formula, space group, method, ΔH_mix from the Cmce end members P and As [meV atom⁻¹]
As3P, Cm, PBE+D3(BJ), 29.90